Computed values

Crystal, Symmetry, System, Functional, Remark, Result
H_i in a-In-La-O (In:La = 5:1), -, mean over sites, DD-PBE0, a learned potential made the glass; not checked against measurements, "transition level below conduction band (+1/-1, counting only the hydride at -1) -0.69 eV"
amorphous indium zinc oxide with an atomic In:Zn ratio of 2:1, -, "O atom (bonded to 2 In and 2 Zn; 2.94 Å from the defect) at interstitial H (charge +1; as a hydroxyl; nearest metals Zn at 2.3 Å, In at 2.6 Å, In at 2.7 Å, In at 2.8 Å and In at 3.0 Å)", r2SCAN meta-GGA, such values missed their lab check; a learned potential made the glass, quadrupole coupling C_Q of ¹⁷O -2.64 MHz; field-gradient asymmetry η 0.66
cubic iridium, Fm-3m, "Mo randomly substituted for Ir, 5.8 per 100 lattice sites, atoms at rest, averaged over directions", r²SCAN + Kubo-Greenwood on PBEsol geometries, "spin-orbit coupling, which is left out, would probably raise it", residual resistivity 11.6 μΩ cm; residual resistivity per defect concentration 2.0 μΩ cm per % of sites
Ruddlesden-Popper Sr4Ti3O10 with 2 Ba for Sr in 2 formula units, -, "lowest arrangement found, stress-free, space group Cm, the ideal Ruddlesden-Popper cell's axes a ≤ b, single domain at 0 K and fixed strain", r²SCAN+rVV10 with PBEsol's Born charges and ε∞, "this method missed its lab check; functionals disagree on whether it's polar; seems to include a switch that may be irreversible; the cell is polar, so this may be a frozen ferroelectric's response", "permittivity between fields of ±1 MV/cm (along b) 173; polarization induced by 1 MV/cm (along b, in the stiffer sense) 12.83 μC/cm²; energy density stored at 1 MV/cm (along b, in the stiffer sense) 4.53 J/cm³; polarization induced by 1 MV/cm (along b, in the softer sense) 17.70 μC/cm²; energy density stored at 1 MV/cm (along b, in the softer sense) 4.50 J/cm³"
Pb2ZrTiO6, R3m, "Pt on Ti's site, with the pure elements as reservoirs", rev-vdW-DF2 with HSE06 band edges, not checked against measurements, formation energy with Fermi level in mid gap 8.05 eV; most stable charge with Fermi level in mid gap 0.00 e
F⁻-induced Si–Ge bond scission in the SiGe model cluster SiH2(GeH3)-GeH3 in water, -, "6 further explicit waters, etchant at 1 mol/L, associative path", ωB97M-V/C-PCM//B3LYP-D4, this method missed its lab check, Gibbs energy of the product complex relative to the separated reactants (25 °C) -19.4 kJ/mol
"magnesium and hafnium co-doped AlN, hexagonal BN-like polymorph with planarity enforced, 8.33% and 8.33% of cation sites respectively", -, "clamped to the wurtzite phase's (0001) plane at -2% biaxial strain, one quasi-random Al40Mg4Hf4N48 cell", HSE06 on r²SCAN+rVV10 geometries, this method missed its lab check, calculated band gap (counting any defect levels) 3.12 eV
monoclinic hafnium oxide, P21/c, "Mn-for-Hf substitution, charge -2, 5 unpaired electrons", DFT (PBEsol), -, distance from Mn to O (the 4th nearest O) 2.22 Å; stretching force constant between Mn and O (the 4th nearest O) 0.9 eV/Å²; distance from Mn to O (the 5th nearest O) 2.30 Å; stretching force constant between Mn and O (the 5th nearest O) -0.4 eV/Å²; distance from Mn to O (the 6th nearest O) 2.33 Å; stretching force constant between Mn and O (the 6th nearest O) -0.2 eV/Å²